DFT results

formula; space group; case; theory; remark; defect formation energy [eV]
hexagonal Al3Hf2Ir; P6_3/mmc; neutral Al_Ir center, 36-atom simulation cell, with respect to the elemental phases; r2SCAN-L; doubtful: it includes the strain energy of another functional's geometry; 1.5
monoclinic Hf2NbSi8Ti; Pm; neutral V_Si center (site 4 of 8), 24-atom simulation cell, with respect to the elemental phases; HSE06; doubtful: it includes the strain energy of another functional's geometry; 1.2
orthorhombic Ir2SbY5; Fmmm; neutral V_Y center (3-fold site), 32-atom simulation cell, with respect to the elemental phases; HSE06; doubtful: it includes the strain energy of another functional's geometry; 2.7
tetragonal CoMo2Ti3; P4/mmm; neutral Ti_Co center, 24-atom simulation cell, with respect to the elemental phases; PBEsol; -; 1.0
orthorhombic AgBa2In4Pd3; C222; neutral V_Ba center, 30-atom simulation cell, with respect to the elemental phases; PBEsol; -; 3.1
orthorhombic Cd3STe2; Imm2; neutral V_S center, 30-atom simulation cell, with respect to the elemental phases; SCAN+rVV10; doubtful: it includes the strain energy of another functional's geometry; 2.9
Pd3Cu3Ga2; Pmmm; neutral Pd-on-Ga antisite, 32-atom cell, from the pure elements; SevenNet-0 (machine-learned potential); -; 0.8
ZrAsS; C2/m; neutral Zr vacancy, 30-atom cell, from the pure elements; PET-MAD-S 1.6 (machine-learned potential); -; 5.8
LaScAl2; Fm-3m; neutral Sc vacancy, 32-atom cell, from the pure elements; PBEsol; doubtful; 2.3
trigonal HfPtS8Sn2; P3m1; neutral Sn_S center (site 7 of 8), 36-atom simulation cell, with respect to the elemental phases; r2SCAN+rVV10; -; 2.1
SrAg6F8; R-3; neutral Ag vacancy, 30-atom cell, from the pure elements; TM; doubtful: it includes the strain energy of another functional's geometry; 0.8
tetragonal Nb2PtTi; P4_2/mmc; neutral V_Ti center, 32-atom simulation cell, with respect to the elemental phases; PBEsol; -; 3.1
rhombohedral BaCa2Ga2Zn2; R-3m; neutral V_Ga center, 28-atom simulation cell, with respect to the elemental phases; PBEsol; -; 1.5
Ra2CdBi2; Ibam; neutral Bi vacancy, 30-atom cell, from the pure elements; r2SCAN; -; 2.4
orthorhombic AlIn5P6; Pmm2; neutral Al_P center (site 3 of 4), 24-atom simulation cell, with respect to the elemental phases; r2SCAN+D4; doubtful: it includes the strain energy of another functional's geometry; 3.0
tetragonal Pt2ScSrZn; I-4m2; neutral O_i center, 25-atom simulation cell, with respect to the elemental phases; MACE-MPA-0 (machine-learned potential); -; -3.0